First-principles data

Q: What does DFT-PBEsol give for the band of the O-H stretch of weakly hydrogen-bonded OH bonded to Si (one mode per cell) at the reacting site after the step O-H* + Hf(MeCp)2Me(OMe) → O-Hf(MeCp)Me(OMe)* + MeCpH on α-cristobalite SiO₂(101) slab bearing 4.9 single silanols (≡Si-OH) per square nanometer of surface (supercell cross-section 1.6 nm²) (remark: the product may have lower forms)?
A: The ⟨d⟩ of the stretching bonds is 0.978 Å.